First-principles data

When Nb₂O₂F₃ in C2/c (+3% equibiaxial strain in (001)) is calculated with GGA-PBEsol, the half-trace of the in-plane stress tensor (compression negative) is 5.388 GPa.